Simulation summary

gaseous LaI3, name: lanthanum triiodide by ωB97M-V//ωB97X-D3(BJ) → I 5p contribution to the orbital from which the electron is removed in vertical ionisation 97 %, RMS radius of the orbital vacated by vertical ionization 2.3 Å
gaseous GaMeI2, name: diiodo(methyl)gallium by ωB97M-V//ωB97X-D3(BJ) → I 5p contribution to the orbital from which the electron is removed in vertical ionisation 98 %, RMS radius of the orbital vacated by vertical ionization 2.2 Å
gaseous SnMe2I2, name: diiododimethyltin by ωB97M-V//ωB97X-D3(BJ) → I 5p contribution to the orbital from which the electron is removed in vertical ionisation 99 %, RMS radius of the orbital vacated by vertical ionization 2.6 Å
gaseous SnFI3, name: fluorotriiodotin by ωB97M-V//ωB97X-D3(BJ) → I 5p contribution to the orbital from which the electron is removed in vertical ionisation 99 %, RMS radius of the orbital vacated by vertical ionization 2.1 Å
gaseous IrI4, name: iridium tetraiodide by ωB97M-V//ωB97X-D3(BJ) (remark: spin-contaminated) → I 5p contribution to the orbital from which the electron is removed in vertical ionisation 60 %, Ir 5d contribution to the orbital from which the electron is removed in vertical ionisation 38 %, RMS radius of the orbital vacated by vertical ionization 2.4 Å
gaseous SiCl2I2, name: dichlorodiiodosilane by ωB97M-V//ωB97X-D3(BJ) → I 5p contribution to the orbital from which the electron is removed in vertical ionisation 98 %, RMS radius of the orbital vacated by vertical ionization 2.5 Å
gaseous CHClBrI, name: bromochloroiodomethane by ωB97M-V//ωB97X-D3(BJ) → I 5p contribution to the orbital from which the electron is removed in vertical ionisation 83 %, Br 4p contribution to the orbital from which the electron is removed in vertical ionisation 14 %, RMS radius of the orbital vacated by vertical ionization 1.9 Å
gaseous SnF2I, name: difluoroiodotin by ωB97M-V//ωB97X-D3(BJ) → I 5p contribution to the orbital from which the electron is removed in vertical ionisation 30 %, Sn 5s contribution to the orbital from which the electron is removed in vertical ionisation 29 %, Sn 5p contribution to the orbital from which the electron is removed in vertical ionisation 22 %, F 2p contribution to the orbital from which the electron is removed in vertical ionisation 14 %, RMS radius of the orbital vacated by vertical ionization 2.1 Å